At the PBEsol level, Ba2ScNbO6 [P4/mmm] shows an atomic volume of 13.8 Å³ per atom.